We ran rVV10 on GeBi2Sb2Te7 (P-3m1) (remark: doubtful: the gap is so narrow that the bands may be inverted) and found that its m_h* (harmonic average over directions) is 0.071 m₀.
We ran r2SCAN on Zn2SnO4 (Pbam) (+0.5% biaxial strain in the (001) plane) (remark: doubtful) and found that its m_h* (harmonic average over directions) is 2.321 m₀.
When ZrSn2S6 (C2/m) (biaxially strained by -1.5% in the (001) plane) is calculated with LDA, the m_h* (harmonic average over directions) is 1.157 m₀.
When Pb3STe2 (Cmcm) is calculated with PBEsol (remark: doubtful: the gap is so narrow that the bands may be inverted), the m_h* (harmonic average over directions) is 0.129 m₀.
When ordered Ga0.5Al0.5P (R3m) (biaxially strained by +2% in the (11-20) plane) is calculated with PBE+D3(BJ), the m_h* (harmonic average over directions) is 0.268 m₀.
When ordered Sn0.5Si0.5O2 (P-421m) (biaxially strained by +1.5% in the (001) plane) is calculated with PBE+D3, the m_h* (harmonic average over directions) is 1.688 m₀.
We ran PBE+rVV10L on NaAgI2O6 (Pc) (remark: doubtful) and found that its m_h* (harmonic average over directions) is 4.029 m₀.
We ran r2SCAN on ScBa2TaO6 (Amm2) (remark: doubtful) and found that its m_h* (harmonic average over directions) is 1.681 m₀.
We ran PBEsol on Cs2CO3 (cesium carbonate) (P63/mcm) (constrained to the Tl2CO3 lattice) and found that its m_h* (harmonic average over directions) is 1.184 m₀.
We ran PBE on K3MoBr6 (Fm-3m) and found that its m_h* (harmonic average over directions) is 2.457 m₀ and its highest spin moment of any atom is 2.119 μB.
We ran TPSS on cubic SnHfO3 and found that its m_h* (harmonic average over directions) is 0.385 m₀.
We ran WC on a two-dimensional crystal of WMo3SSe7 (-2% in-plane biaxial strain) and found that its m_h* (harmonic average over directions) is 0.595 m₀.
When a two-dimensional crystal of HfSSe is calculated with WC+SOC, the m_h* (harmonic average over directions) is 0.172 m₀.
When WMoS2Se2 (P-6m2) is calculated with PBE+D3(BJ), the m_h* (harmonic average over directions) is 0.756 m₀, the Voigt–Reuss–Hill shear modulus is 45.39 GPa, the Hill Young's modulus E_H is 108.9 GPa, the c11 is 218.6 GPa and the c12 is 46.29 GPa.
We ran SCAN on HfSn3O8 (Cmmm) (pressure: 4.5 GPa) and found that its m_h* (harmonic average over directions) is 0.974 m₀.
We ran PBE+D3 on Ruddlesden-Popper Sr2SnO4 (I4/mmm) (+1% biaxial strain in the (100) plane) and found that its m_h* (harmonic average over directions) is 1.354 m₀.
When MgCdZn2O4 (P3m1) (biaxially strained by -0.5% in the (0001) plane) is calculated with PBE, the m_h* (harmonic average over directions) is 0.505 m₀, the E_strain is 0.439 meV atom⁻¹ and the average in-plane normal stress (+ tensile, − compressive) is -0.896 GPa.
When Ruddlesden-Popper Sr2ZrO4 is calculated with rVV10, the m_h* (harmonic average over directions) is 1.473 m₀.
We ran LDA on ordered GaP0.25As0.75 (Pc) and found that its m_h* (harmonic average over directions) is 0.097 m₀.
We ran PBE on Na2ZnSi2O6 (Fdd2) (uniaxial ε_[010] = +2.25%, ε_⊥ = 0) (remark: doubtful) and found that its m_h* (harmonic average over directions) is 6.293 m₀.
When BaCaHf2O6 (P4/mmm) is calculated with r2SCAN (remark: doubtful), the m_h* (harmonic average over directions) is 1.308 m₀.
We ran r2SCAN on Mg2SnSiO6 (R3) (remark: doubtful) and found that its m_h* (harmonic average over directions) is 2.086 m₀.
When Ga4SiO8 (C2/m) (pressure: 1.5 GPa) is calculated with revTPSS (remark: doubtful), the m_h* (harmonic average over directions) is 3.802 m₀.
When In3Al4P3As4 (R3m) is calculated with PBEsol, the m_h* (harmonic average over directions) is 0.231 m₀.
We ran PBEsol on Pd3Nb2S8 (Pbam) (constrained to the Pd3Nb2Se8 lattice) (remark: doubtful: a control may not isolate what it is meant to, or may not be quite as described) and found that its m_h* (harmonic average over directions) is 0.864 m₀.
When KLaZr2O6 (Pmm2) is calculated with LDA (remark: doubtful), the m_h* (harmonic average over directions) is 1.985 m₀.
When Al5InP6 (P31m) is calculated with PBEsol, the m_h* (harmonic average over directions) is 0.395 m₀, the Voigt–Reuss–Hill shear modulus is 41.74 GPa, the Hill Young's modulus E_H is 107.3 GPa, the c11 is 144.4 GPa and the c12 is 58.90 GPa.
When ilmenite cadmium metastannate (R-3) is calculated with GLLB-SC (remark: doubtful), the m_h* (harmonic average over directions) is 3.467 m₀.
When Mg2SiO4 (magnesium orthosilicate) (P-3m1) (+2% [0001] uniaxial strain) is calculated with LDA, the m_h* (harmonic average over directions) is 3.486 m₀, the E_strain is 4.002 meV atom⁻¹ and the uniaxial stress (tension positive) is 6.619 GPa.
We ran PBE on Ba2ZrSnO6 (Fm-3m) and found that its m_h* (harmonic average over directions) is 1.167 m₀.
When Tl6ClBr5 (C2/m) is calculated with r2SCAN (remark: doubtful), the m_h* (harmonic average over directions) is 0.418 m₀.
When BaPbTi2O6 (Amm2) (biaxially strained by +1.5% in the (001) plane) is calculated with PBE, the m_h* (harmonic average over directions) is 1.473 m₀, the E_strain is 5.566 meV atom⁻¹ and the average in-plane normal stress (+ tensile, − compressive) is 4.431 GPa.